Computed values

crystal  system  method  remark  result
gaseous SiMe(OMe)3  name: trimethoxy(methyl)silane  binary-encounter-Bethe (BEB) theory on Hartree-Fock orbitals with an ωB97M-V threshold  this method missed its lab check  peak total electron-impact ionisation cross-section 17.8 Å²
gaseous Si(OH)3(OEt)  name: ethoxytrihydroxysilane  binary-encounter-Bethe (BEB) theory on G0W0 levels//ωB97X-D3(BJ)  this method missed its lab check  peak total electron-impact ionisation cross-section 15.9 Å²
gaseous SiClI2  name: chlorodiiodosilyl radical  binary-encounter-Bethe (BEB) theory on Hartree-Fock orbitals with an ωB97M-V threshold  this method missed its lab check  peak total electron-impact ionisation cross-section 16.1 Å²
gaseous WCl2  name: tungsten dichloride  binary-encounter-Bethe (BEB) theory on G0W0 levels//ωB97X-D3(BJ)  not checked against measurements; a ground state's spin is unsure  peak total electron-impact ionisation cross-section 13.0 Å²; E(σ_max) for electron-impact ionization 65 eV
gaseous MgCl(NEtMe)  name: chloro(ethylmethylamido)magnesium  binary-encounter-Bethe (BEB) theory on G0W0 levels//ωB97X-D3(BJ)  this method missed its lab check  peak total electron-impact ionisation cross-section 17.7 Å²
gaseous In(acac)3  name: tris(acetylacetonato)indium  binary-encounter-Bethe (BEB) theory on G0W0 levels//ωB97X-D3(BJ)  this method missed its lab check  peak total electron-impact ionisation cross-section 52.8 Å²
gaseous Sn(OH)4  name: tetrahydroxotin  binary-encounter-Bethe (BEB) theory on G0W0 levels//ωB97X-D3(BJ)  this method missed its lab check  peak total electron-impact ionisation cross-section 11.2 Å²
gaseous Hf(OMe)2  name: dimethoxohafnium  binary-encounter-Bethe (BEB) theory on G0W0 levels//ωB97X-D3(BJ)  not checked against measurements  peak total electron-impact ionisation cross-section 15.5 Å²; E(σ_max) for electron-impact ionization 70 eV
gaseous GaH3(OMe2)  name: (dimethyl ether)trihydridogallium  binary-encounter-Bethe (BEB) theory on G0W0 levels//ωB97X-D3(BJ)  this method missed its lab check  peak total electron-impact ionisation cross-section 12.0 Å²
gaseous SeO(OH)  name: hydroxooxoselenium  binary-encounter-Bethe (BEB) theory on Hartree-Fock orbitals with an ωB97M-V threshold  this method missed its lab check  peak total electron-impact ionisation cross-section 6.31 Å²
gaseous InF3(OMe2)  name: (dimethyl ether)trifluoroindium  binary-encounter-Bethe (BEB) theory on Hartree-Fock orbitals with an ωB97M-V threshold  this method missed its lab check  peak total electron-impact ionisation cross-section 12.5 Å²
gaseous GeF4(NH3)  name: amminetetrafluorogermanium  binary-encounter-Bethe (BEB) theory on Hartree-Fock orbitals with an ωB97M-V threshold  this method missed its lab check  peak total electron-impact ionisation cross-section 8.66 Å²